1. aluminum orthovanadate (C2/m): a fit to the RPA's screening (on r²SCAN's bands) screening wave vector 1.39 Å⁻¹
2. Li₇CN₂ (P4/mmm): r2SCAN meta-GGA root mean square Fermi velocity 5.05 10⁵ m/s, ωp,a 2.94 eV, plasma frequency along the b axis 2.94 eV, c-axis plasma frequency 1.27 eV, intermediate-to-minimum plasma frequency ratio 2.3
3. K₂PrSbS₄ (C2): r²SCAN+rVV10 (remark: 4f moments left out) magnetization M 0.00 μB/atom
4. Zn(NO₂)F₃ (P6₃/m), (123̄0) facet: r²SCAN+rVV10 (remark: perhaps lowered by a distortion) surface formation energy 0.32 J/m^2
5. GaTe (P-3m1): r²SCAN+rVV10 calculated density 5.38 g/cm^3, energy relative to the most stable decomposition products 9 meV atom⁻¹, E_coh per atom 3.18 eV atom⁻¹ [expt.: GaTe (monoclinic, C2/m): density 5.44 g/cm³]
6. TaVMoSi6 (P2): Meep, on r²SCAN extinction ratio of the wire grid at 365 nm 55.5 dB, 365 nm transmittance as a wire-grid polarizer 58 %
7. Ca₄NiO₃ (P4mm): DFT-LDA magnetization M 0.00 μB/atom
8. In3S4 (Cm): HSE06 hybrid DFT calculated bandgap energy 2.12 eV
9. rubidium zinc bromide (P2₁/m): r²SCAN+rVV10 calculated bandgap energy 4.22 eV
10. LiMg₂SbP (Cmcm), (110) facet: r²SCAN+rVV10 surface formation energy 0.54 J/m^2
11. BaCo(SO₄)₂ (P4/ncc): r²SCAN+U formation enthalpy -2.01 eV atom⁻¹
12. rock-salt lanthanum monoxide, (311) facet: r2SCAN meta-GGA workfunction 2.44 eV
13. Sr2AlRhO6 (Fm-3m): r2SCAN meta-GGA smallest principal value of the plasma frequency tensor 2.10 eV, ωp (maximum over directions) 2.10 eV, ωp,a 2.10 eV, plasma frequency along the b axis 2.10 eV, c-axis plasma frequency 2.10 eV, root mean square Fermi velocity 2.64 10⁵ m/s
14. Cs₄Cu₂Cd₅S₈ (Pban): r2SCAN meta-GGA calculated density 4.53 g/cm^3, energy relative to the most stable decomposition products 5 meV atom⁻¹, E_coh per atom 3.05 eV atom⁻¹
15. Pb₆UO₁₂ (R3): HSE06 hybrid DFT calculated bandgap energy 1.80 eV
16. Li₂TiO₂ (R3m): r2SCAN meta-GGA compression modulus 120 GPa
17. ZnAuPS₄ (I4̄), (001) facet: r²SCAN+rVV10 surface formation energy 0.54 J/m^2
18. CuMg5O6 (C2): r²SCAN+U volume per atom 9.3 Å3/atom
19. ZnGa₄P₄S (Imm2): r²SCAN+rVV10 lattice thermal conductivity κa at 300 K from r2SCAN BTE calculations 39.87 W/m-K, lattice contribution to the thermal conductivity along b at 300 K (Boltzmann transport, r2SCAN meta-GGA) 32.43 W/m-K, lattice thermal conductivity along the c axis at 300 K (BTE, r2SCAN) 38.85 W/m-K, Λ at κ_cum/κL = 0.5 (r2SCAN phonon BTE, 300 K) 518.6 nm, κL (avg., isotopically pure, 300 K, r2SCAN-BTE) 38.56 W/m-K, fractional four-phonon contribution to the inverse lifetime of heat-carrying phonons at 300 K from Boltzmann transport theory at the r2SCAN level 11.5 %
20. Ag2MgGeTe4 (I-42m), temperature: 300: derived from AMSET without the carriers' screening of phonons (r²SCAN's bands fitted to HSE06's, with spin-orbit coupling), and from the phonons' Boltzmann equation (r²SCAN+rVV10) maximum p-type thermoelectric figure of merit at 300 K (calculated κL) 0.25
21. TlCuHfS3 (Cmcm), temperature: 300: derived from AMSET without the carriers' screening of phonons (r²SCAN's bands fitted to HSE06's, with spin-orbit coupling), and from the phonons' Boltzmann equation (r²SCAN) ZT_max (n-type, T = 900 K, κph scaled from 300 K) 1.70
22. Zr3Mo3SiC5 (R3m): isotropic Eliashberg theory in r²SCAN isotropic Eliashberg Tc (r2SCAN) 15.1 K
23. MgHfN₂ (I4₁/amd): HSE06 hybrid DFT calculated direct band gap 1.79 eV, calculated density 8.59 g/cm^3, energy relative to the most stable decomposition products -148 meV atom⁻¹
24. CrMnSi₄ (C222): r2SCAN meta-GGA compression modulus 203 GPa
25. KTlSe (Pnma): DD-r²SCANH with spin-orbit coupling calculated bandgap energy 2.37 eV
26. Li₃Hf₂Zr₂Ni₄In₃Pb (Cm), temperature: 300, bands: hse06, carriers: electrons, doping: 19: derived from AMSET without the carriers' screening of phonons (r²SCAN's bands fitted to HSE06's, with spin-orbit coupling), and from the phonons' Boltzmann equation (r²SCAN) peak n-type ZT at 300 K with the calculated lattice thermal conductivity 0.25
27. CsHgGaS₃ (C2/c), temperature: 300: Boltzmann equation in r²SCAN+rVV10 average lattice thermal conductivity at 300 K from the Boltzmann transport equation with r2SCAN 0.83 W/m-K, κ_lat along the lowest-conductivity axis (T = 300 K, BTE, r²SCAN) 0.38 W/m-K, highest-to-lowest directional ratio of lattice thermal conductivity κl at 300 K obtained by solving the BTE with r2SCAN force constants 2.79, mode-averaged phonon linewidth normalized by frequency at 300 K in r2SCAN with van der Waals corrections 4.4 %, proportion of κ_lat due to interband phonon tunnelling at 300 K (r2SCAN with vdW interactions) 30 %
28. MgMnTeO6 (P312): Boltzmann equation in r²SCAN+U (remark: without scattering by spins) ratio of maximum to minimum directional lattice thermal conductivity at 300 K from the Boltzmann transport equation with r2SCAN+U 2.47, lattice thermal conductivity along the least conductive direction at 300 K (BTE, r2SCAN+U) 6.75 W/m-K, average κ_lat (r2SCAN+U, 300 K) 13.3 W/m-K
29. Sc₃BeB₅ (P6̄2m): a learned potential, harmonic, on a structure that the potential relaxed and DFT didn't frequency of the softest zone-centre optic mode with a machine-learning interatomic potential (negative when imaginary) 249 cm-1, highest Γ-point phonon frequency without LO-TO splitting (machine-learning potential) 741 cm-1, lowest phonon frequency at cell-doubling wavevectors from a machine-learning potential (negative if imaginary) 196 cm-1, largest imaginary phonon frequency from a machine-learning potential (given as negative, 0 if none) 0 cm-1, maximum phonon frequency (machine-learning potential) 747 cm-1, mean phonon frequency ⟨ω⟩ (MLIP) 465 cm-1
30. Gd₂CuTiO₆ (Pmc2₁): r²SCAN+U formation enthalpy -3.09 eV atom⁻¹
31. Co₄Si₇P (P4̄3m): r2SCAN meta-GGA calculated density 5.16 g/cm^3, energy relative to the most stable decomposition products 24 meV atom⁻¹, E_coh per atom 4.97 eV atom⁻¹, total DOS at the Fermi energy 0.27 per eV per atom
32. Sr₉As₄O₃ (Cmc2₁), treated as non-magnetic: r²SCANh calculated direct band gap 2.12 eV, calculated density 4.36 g/cm^3